Simulation summary

With r²SCAN, we obtain for Ni₅Cu₅Zn₂ (No. 12) a V/N of 11 Å3/atom.
With r²SCAN, we obtain for Zr₅Sn (No. 189) an unscreened free-carrier plasma energy ħω_p of 2.60 eV, a minimum Drude plasma frequency over polarization directions of 2.19 eV, an energy of the lowest-lying plasmon of 16.44 eV, a negative of the ratio of the real to the imaginary part of the permittivity at 633 nm of 0.14, a solar absorptance αs (opaque) of 40 % and a light transmittance τv of a 10 nm layer of 19 %.
With HSE06, we obtain for Na₂HgF₄ (No. 141) a calculated direct band gap of 4.53 eV, a calculated band-gap energy (incl. SOC) of 4.02 eV and a calculated lowest direct energy gap with spin–orbit effects of 4.40 eV.
Calculations on C₁₈H₈BrCl₂F₃N₄ (No. 2) with r2SCAN+rVV10 yield a nearest-neighbour C–Br distance of 1.89 Å.
With r²SCAN, we obtain for LaAg₂Sn₂ (No. 129) a calculated bandgap of 0.0 eV.
Calculations on Ag₂Au₂Bi (No. 12) with r²SCAN yield a real part of the dielectric function at 633 nm of -14 and an imaginary dielectric function ε2(633 nm) of 23.
Calculations on hexagonal Rb3Bi (P63/mmc) with HSE06 yield a calculated direct band gap of 0.39 eV and a calculated band-gap energy (incl. SOC) of 0.00 eV.
With r2SCAN+SOC, we obtain for NaSn₂SbBr₈ (No. 10) a magnitude of the valence-band spin splitting of 0.00 meV, a valence-band linear Rashba/Dresselhaus spin-splitting coefficient of 0.00 eV Å, a conduction-electron spin splitting of 0.00 meV and a spin-splitting strength α in the conduction band of 0.00 eV Å.
Calculations on MgTaFe₄ (No. 216) with r²SCAN yield a real part of the dielectric function at 633 nm of 1.3 and an imaginary dielectric function ε2(633 nm) of 25.
With HSE06, we obtain for NaNiHP₂O₇ (No. 2) a calculated direct band gap of 5.92 eV.
With r²SCAN, we obtain for L12 ScIr₃ a Young's modulus E of 318 GPa, a lateral contraction ratio ν of 0.30, a calculated density of 17.2 g/cm3, a bulk modulus of 265 GPa, a universal anisotropic index of 1.2 and a ratio of bulk to shear moduli (K/G) of 2.17.
Calculations on DyPtAs (No. 194) with r²SCAN yield a V/N of 20 Å3/atom.
With r²SCAN, we obtain for MgRuF₆ (No. 163) an electron effective mass of 18.00 mₑ.
Calculations on GaCr3S6 (P3m1) with r²SCAN yield a heat of formation of -1.0 eV/atom.
With r²SCAN, we obtain for V3WMn4 (Pmmm) (remark: metallic, and in good metals electrons carry most of the heat) a ratio of bulk to shear moduli (K/G) of 1.29, a speed of sound (longitudinal) of 4.97 km s⁻¹, a transverse sound velocity of 3.07 km s⁻¹, an average speed of sound of 3.39 km s⁻¹, a Debye temperature θD of 424 K and a glass limit of κ_lat of 1.1 W/(m·K).
With r2SCAN+rVV10, we obtain for C₁₁H₈BrHgI₂N₃O (No. 12) an average partial charge on bromine by Bader partitioning of -0.09 e.
Calculations on SrAg₂BS₄ (No. 121) with r²SCAN yield a main component Vzz of the EFG tensor at Ag of 8.53 ×10²¹ V/m², an Ag quadrupolar asymmetry parameter ηQ of 0.00, a main component Vzz of the EFG tensor at Sr of -3.22 ×10²¹ V/m², a Sr quadrupolar asymmetry parameter ηQ of 0.00, a magnitude of e²qQ/h at the Sr site of 23.7 MHz and a frequency of the uppermost Sr NQR line of 3.96 MHz.
With r²SCAN, we obtain for beta-K2SO4-type dirubidium molybdate a calculated density of 3.84 g/cm3. When Rb2MoO4 (Pnma) is measured, the density is 3.831 g/cm³ (II, orthorhombic, Pmcn setting, X-ray powder diffraction).
With r2SCAN+SOC, we obtain for NO₃Br (bromine mononitrate) (No. 19) a magnitude of the valence-band spin splitting of 6 meV, a valence-band linear Rashba/Dresselhaus spin-splitting coefficient of 0.13 eV Å and a conduction-electron spin splitting of 1 meV.
Calculations on AgCO2 (P21/c) with r²SCAN yield a second-order elastic constant C11 of 43.4 GPa, a second-order elastic constant C12 of 68.0 GPa, a second-order elastic constant C13 of 26.4 GPa, a second-order elastic constant C22 of 179 GPa, a second-order elastic constant C23 of 51.9 GPa and a second-order elastic constant C33 of 124 GPa.
With r²SCAN, we obtain for BaLaF₅ (No. 123) an electron effective mass of 12.00 mₑ.
With r²SCAN, we obtain for Zr2Co3Ga4 (Fmmm) a V/N of 15 Å3/atom.
Calculations on C₁₁H₁₆Cl₃N₃OV (No. 4) with r2SCAN+rVV10 yield a net magnetization of 0.0 μ_B/atom.
With r²SCAN, we obtain for Mg₄Bi (No. 87) a second-order elastic constant C16 of 1.3 GPa.